{"formula": "monoclinic ordered Sn0.2Ge0.6Si0.2", "sg": "Cm", "case": "neutral Ge-on-Si antisite defect (site 2 of 2), 30-atom host supercell", "xc": "PBEsol", "remark": "doubtful: it relaxed to a cell whose proportions differ from the given one's by over 8%", "density of electronic states g(E) within roughly 0.4 eV on either side of the Fermi level [states/eV per atom]": 0.077}
{"formula": "ScZrIn", "case": "(100) film, about 8 Å thick, with Pb for the outermost In", "xc": "LDA", "remark": "doubtful", "density of electronic states g(E) within roughly 0.2 eV on either side of the Fermi level [states/eV per atom]": 1.151}
{"formula": "tetragonal RbMnSe2 (rubidium manganese selenide)", "sg": "I-4m2", "case": "neutral missing Se atom, pure-element reservoirs, 36-atom supercell", "xc": "PET-OMat-S (machine-learned potential)", "formation energy E_f [eV]": 1.15}
{"formula": "rhombohedral In7P3As4", "sg": "R3", "xc": "DD-r²SCANH", "computed widest band gap in the vicinity of the Fermi level [eV]": 0.945, "computed energy of the lowest unoccupied state relative to the highest occupied state [eV]": 0.945}
{"formula": "CoFe", "sg": "P-6m2", "case": "neutral Co vacancy, 36-atom cell", "xc": "PBEsol+DMFT", "largest lasting magnetic moment of any d shell in the paramagnetic regime [μ_B]": 1.827, "largest instantaneous d-shell moment m_inst [μ_B]": 2.406}
{"formula": "monoclinic La2Se3 (lanthanum sesquiselenide)", "sg": "P21/m", "xc": "HSE06", "a-axis length [Å]": 8.352, "unit-cell parameter b [Å]": 4.273, "cell parameter along the c axis [Å]": 8.536, "ρ_calc [g/cc]": 5.620, "mean nearest-neighbour distance [Å]": 2.957, "∠(a, c) of the conventional cell [°]": 93.12, "lab value": "La2Se3 (cubic, I-43d): density = 6.15 g/cm³ (theoretical density)"}
{"formula": "Ga3PAsSb", "sg": "P-4m2", "case": "Sn substituting for As, 1 in 4", "xc": "PBEsol", "remark": "doubtful", "net magnetic moment of the simulation cell (spin only) [μ_B]": 0.099, "largest on-site spin moment [μ_B]": 0.013}
{"formula": "two-layer pseudowollastonite (calcium metasilicate)", "case": "substitutional Lu impurity at the Ca site (site 2 of 2), 1 out of 6", "xc": "SevenNet-0+D3(BJ) (machine-learned potential)", "energy of substitution [eV]": -0.11}
{"formula": "monoclinic ordered In0.625Al0.375As", "sg": "Pm", "case": "neutral missing In atom (site 2 of 5), 32-atom host supercell", "xc": "MS-B86bl", "remark": "doubtful", "net magnetic moment of the simulation cell (spin only) [μ_B]": 0.901}
{"formula": "AuCu5Sn3Bi3", "sg": "P3m1", "case": "neutral Sn-on-Cu antisite (site 5 of 5), 36-atom cell, from the pure elements", "xc": "HSE06", "remark": "doubtful: it includes the strain energy of another functional's geometry", "formation energy E_f [eV]": 0.87}
{"formula": "Ca2Cu4GaSi3", "sg": "P-4m2", "case": "neutral Ca vacancy, 30-atom cell", "xc": "r2SCAN", "density of electronic states g(E) within roughly 0.4 eV on either side of the Fermi level [states/eV per atom]": 0.401}
{"formula": "rhombohedral Co2AgSn4 intermetallic", "sg": "R-3m", "case": "(0001)-oriented surface, thickness t = 9.0 Å", "xc": "PBEsol", "remark": "doubtful", "density of electronic states g(E) within roughly 0.2 eV on either side of the Fermi level [states/eV per atom]": 0.615}